First-principles data

| formula | symmetry | system | functional | remark | result |
|---|---|---|---|---|---|
| ordered Mg0.5Cd0.5Sn2O3 | Cm | neutral v_Sn defect (site 4 of 4), relative to the pure elements, supercell of 36 atoms | MS-PBEl | doubtful: it includes the strain energy of another functional's geometry | defect formation enthalpy ΔH_f 1.94 eV |
| NbTi5HfN7 | Imm2 | Mo_Ti defect (site 5 of 5), with 20% molybdenum | WC | - | density of states within about 0.4 eV of the Fermi energy 0.411 states/eV per atom |
| Co5Ni4 | I4/mmm | Au substituting for Co (next to 8 Co and 4 Ni), 1 in 15 | PBEsol | - | density of states within about 0.4 eV of the Fermi energy 1.078 states/eV per atom; spin polarization near the Fermi level -61.32 %; max. atomic spin moment m_s 1.703 μB |
| ordered Ta0.5Nb2.5Se12I | Cccm | - | PBEsol | doubtful: the cell and its end members may not have kept one structure | mixing energy relative to Nb3Se12I and Ta3Se12I in the P4/mnc structure -2.99 meV atom⁻¹ |
| Al3Sc5 | I4/mmm | (100)-oriented surface, 6.5 Å thick layer | PBEsol | - | E_vac − E_F 3.46 eV |
| Zn2Co5Mn | I4/mmm | (100)-oriented surface, 4.0 Å thick layer | PBEsol | - | E_vac − E_F 4.50 eV |
| ScYCTe | P6_3mc | (11-20)-oriented surface, 3.7 Å thick layer | HSE06 | doubtful: this k-mesh is coarse for a metal | ionisation energy 4.70 eV |
| AlVO3 | P2_1/m | - | HISS | not the ground state; doubtful | average electron effective mass 4.24 m0 |
| AgAuMg2 | - | (110) surface slab, slab thickness of about 9 Å | HSE06 | - | calculated bandgap 0.00 eV |
| Ni7In3 | C2/m | (010) surface, 5.7 Å film | r2SCAN | - | E_vac − E_F 4.49 eV |
| Pb2IrCoNb2 | P-4m2 | - | LDA | - | calculated bandgap 0.82 eV |
| fluorite calcium fluoride | - | Ti_Ca defect, 1-in-16 replacement | r2SCAN | - | ΔE_sub 3.23 eV |
| CoRuHfSc | P4mm | (110)-oriented surface, 8.9 Å thick layer | HSE06 | doubtful: it includes the strain energy of another functional's geometry | surface energy 2.31 J m⁻² |
| NiPt9Si5 | I-4m2 | neutral v_Si defect (site 1 of 3), relative to the pure elements, supercell of 30 atoms | r2SCAN | - | defect formation enthalpy ΔH_f 2.46 eV |
| CuLaO3 | Ama2 | (010)-oriented surface, 19.0 Å thick layer | r2SCAN+rVV10 | - | calculated smallest valence-to-conduction band gap at the same k-point 1.098 eV |
| GaZn3Pt4Ca2 | P-4m2 | - | r2SCAN | - | lattice parameter along the a axis 4.159 Å; cell length c 10.65 Å |